Computed values

Formula; Symmetry; System; Functional; Remark; Result
Ga3B4N4P3; R3m; -; MS-B86bl; doubtful: it includes the strain energy of another functional's geometry; energy of formation -0.09 eV/atom
MgBeZn4S6; Cm; -2% uniaxial strain along [100]; EV93; -; calculated band gap 3.30 eV
ZrS2; R-3m; -; rVV10; -; volume 25.0 Å³/atom
tetragonal ScSeY; P4/nmm, No. 129; biaxially strained by +1.6% in the (001) plane, cell otherwise fixed; r2SCAN; -; "density of states within about 0.2 eV of the Fermi level 0.796 states/eV per atom; energy relative to the unstrained cell 6.275 meV/atom; mean in-plane stress, positive in tension 2.844 GPa"
monoclinic ordered HgS₀.₆Se₀.₄; Cm, No. 8; -; Stillinger-Weber (force field); -; bulk modulus 61 GPa
monoclinic BiLaRb₂S₄; P2/m, No. 10; under 1 GPa; HSE06; -; calculated band gap 2.70 eV
Ta2MoS4Se2; P-6m2; -; r²SCAN+rVV10; -; volume 20.5 Å³/atom
cubic P₄Se₈Si; F4̄3m, No. 216; -; SevenNet-0 (machine-learned potential); -; volume 26.4 Å³/atom
trigonal ordered In₀.₇₅Al₀.₂₅Sb₀.₇₅P₀.₂₅; P3m1, No. 156; -; PET-OMAD-S (machine-learned potential); -; bulk modulus 47 GPa
tetragonal LiMn₂Rh₃; P4/mmm, No. 123; -; PET-OMat-S (machine-learned potential); -; lowest optical phonon at the zone centre (negative if imaginary) 102.1 cm⁻¹
cubic CaSe₃Si; Pm3̄m, No. 221; -; r2SCAN; -; bulk modulus 61 GPa
trigonal MgMn₃SSe₃; P3m1, No. 156; -; PBEsol; without LO-TO splitting; top optical phonon 302 cm-1
orthorhombic O₈Ti₃V; C222, No. 21; -; r2SCAN; -; energy of formation -3.17 eV/atom
orthorhombic AuCs₃Ge₄; Pmmn, No. 59; -1% [010] uniaxial strain; r2SCAN; -; "longest distance from Ge to its first shell of neighbours 2.737 Å; mean transverse strain 0.207 %"
monoclinic C₂F₆Se; P2₁/m, No. 11; -; rev-vdW-DF2; -; mean distance from the Se site to its 4 nearest neighbours 2.042 Å
CsZnCdBO3Cl2; R3; at 0.5 GPa; HSE06; -; "lattice constant a 5.141 Å; lattice constant c 29.28 Å; density 3.273 g/cm³; mean distance to the nearest neighbour 1.976 Å; shortest distance from Cl to its first shell of neighbours 2.267 Å; longest distance from Cl to its first shell of neighbours 2.456 Å"